Relaxed structures from a DFT study of the reaction Si3H8* → SiH3SiHSiH3* + H* on Si-terminated PtSi(011) (axes b < a < c) precovered with 4.4 PF3 per nm²

They can include metastable forms and reference structures, such as a clean host or a free molecule. Learned potentials proposed many of the starting structures, and made any amorphous part.

A slab (F21P7Pt48Si48), relaxed in rev-vdW-DF2 with the first 48 atoms held:
124
Lattice="13.2958 0 0 -5.9615 11.8844 0 0 0 27.5" pbc="T T F"
Si 6.135 1.099 6
Si 12.101 1.52 6
Si 1.321 4.07 6
Si 7.286 4.491 6
Si -3.494 7.041 6
Si 2.472 7.462 6
Si 4.988 10.012 6
Si -2.342 10.433 6
Pt 3.877 0.831 6.859
Pt 8.06 2.352 6.859
Pt -0.938 3.802 6.859
Pt 3.245 5.323 6.859
Pt 7.544 6.773 6.859
Pt -1.569 8.294 6.859
Pt 2.729 9.744 6.859
Pt 6.912 11.265 6.859
Pt 10.164 0.376 7.21
Pt 1.167 1.826 7.21
Pt 5.35 3.347 7.21
Pt 9.648 4.797 7.21
Pt 0.535 6.318 7.21
Pt 4.834 7.768 7.21
Pt -4.279 9.289 7.21
Pt 0.019 10.739 7.21
Si 7.906 0.108 8.069
Si 10.422 2.658 8.069
Si 3.091 3.079 8.069
Si 5.607 5.629 8.069
Si -1.723 6.051 8.069
Si 0.793 8.601 8.069
Si 6.758 9.022 8.069
Si -4.021 11.572 8.069
Si 4.608 0.151 9.099
Si 7.124 2.701 9.099
Si -0.206 3.122 9.099
Si 2.31 5.672 9.099
Si 8.275 6.093 9.099
Si -2.505 8.643 9.099
Si 3.461 9.065 9.099
Si 5.977 11.615 9.099
Pt 0.567 0.984 9.958
Pt 4.866 2.433 9.958
Pt 9.049 3.955 9.958
Pt 0.051 5.405 9.958
Pt 4.234 6.926 9.958
Pt 8.533 8.376 9.958
Pt -0.58 9.897 9.958
Pt 3.719 11.347 9.958
Pt 11.161 1.966 10.244
Pt 6.341 4.932 10.25
Pt 6.974 0.495 10.292
Pt 2.158 3.451 10.305
Pt -2.665 6.45 10.265
Pt 1.522 7.897 10.256
Pt 5.823 9.432 10.29
Pt -3.295 10.867 10.275
Si -1.908 4.269 11.022
Si 6.557 7.247 11.011
Si 2.915 1.28 11.081
Si 1.727 10.201 11.068
Si 8.926 1.655 11.247
Si 4.107 4.63 11.252
Si -0.696 7.578 11.259
Si 7.782 10.559 11.295
Si 5.664 1.587 12.241
Si 9.283 7.561 12.237
Si 4.487 10.518 12.218
Si -0.374 1.132 12.268
Si 8.12 4.076 12.297
Si 0.822 4.564 12.261
Si 3.283 7.083 12.303
Si -1.515 10.05 12.296
Pt 10.11 5.365 12.88
Pt 5.298 8.345 12.916
Pt 10.567 0.909 12.961
Pt 1.668 2.397 13.002
Pt -1.125 3.291 13.036
Pt 5.758 3.885 12.984
Pt 7.348 6.26 12.999
Pt 0.944 6.83 13.033
Pt 0.525 11.306 12.995
Pt 3.716 0.326 13.145
Pt 2.531 9.247 13.094
Pt -3.893 9.809 13.065
Pt 7.967 1.94 13.625
Pt 3.168 4.943 13.628
Pt -1.684 7.849 13.564
Pt 6.768 10.861 13.718
Si 1.527 0.221 14.136
Si 3.965 2.581 14.072
Si 2.823 11.465 14.143
Si 10.066 3.254 14.212
Si -1.068 5.464 14.189
Si 5.289 6.239 14.231
Si 7.452 8.435 14.17
Si 0.409 9.145 14.229
P -2.193 8.318 15.736
P 7.284 2.002 15.788
P 2.525 5.195 15.786
P 5.875 11.057 15.788
F -2.451 9.815 16.146
F 6.153 1.012 16.248
P 11.016 4.401 16.192
P 6.423 7.263 16.2
F 11.137 0.488 16.279
F 1.237 4.447 16.294
F 4.825 10.004 16.293
P 1.892 0.848 16.435
F 6.714 3.321 16.41
F 2.224 6.623 16.355
F -3.442 7.66 16.427
F 7.313 6.021 16.619
F -1.508 3.15 16.795
F -1.113 8.002 16.829
F 8.351 1.657 16.886
F 3.041 1.819 16.881
F 3.52 4.696 16.896
F 9.646 4.344 17.034
F 6.896 10.935 16.982
F 0.675 1.606 17.052
F 5.169 7.078 17.195
F 7.12 8.291 17.24
F -1.642 5.446 17.252
F -3.863 11.612 17.503
